Computed values

Task: estimate the r2SCAN result for CmNi2Pt3 (P6/mmm).
Answer: R(450 nm) 58 %, R(550 nm) 61 %, R(633 nm) 63 % and R(650 nm) 65 %

Task: estimate the r2SCAN result for Co3Rh2 (Immm).
Answer: mean atoms-in-molecules (AIM) basin volume for Co 10.6 Å^3 and mean atoms-in-molecules (AIM) basin volume for Rh 15.1 Å^3

Task: estimate the r2SCAN result for YRh4B4 (P4_2/n, no. 86).
Answer: Im ε_inter at ħω = 0.5 eV 54, Im ε_inter at ħω = 0.75 eV 33, Im ε_inter at ħω = 1 eV 24, Im ε_inter at ħω = 1.25 eV 22, Im ε_inter at ħω = 1.5 eV 22 and Im ε_inter at ħω = 2 eV 21

Q: What does r²SCAN+rVV10 give for C11H9F3N4O7S (P-1, no. 2)?
A: The calculated band gap is 2.42 eV.

Task: estimate the r²SCAN+rVV10 result for C9H15N3O (P-1, no. 2).
Answer: G 6.2 GPa, Young's modulus 16.0 GPa, negative ratio of transverse to axial strain 0.29, density 1.35 g/cm³, bulk modulus −V(∂P/∂V) 11.6 GPa and A^U 2.2

Q: What does r2SCAN give for Ca2LaMg (P4mm)?
A: The electronic density of states at the Fermi level N(EF) is 0.81 per eV per atom.

Task: estimate the r2SCAN result for Ca3Ru4Sn4 (I-43m, no. 217).
Answer: color coordinate L* 70, CIELAB a* (+ red, − green) 6, b* coordinate in CIELAB colour space -4 and C*ab 8

Task: estimate the r²SCAN+rVV10 result for C10H8O6Zn (C2/c, no. 15).
Answer: me*[100] 2.1 m0, electron m* (∥ b) 8.2 m0 and effective mass of electrons along the ab-plane normal 18 m0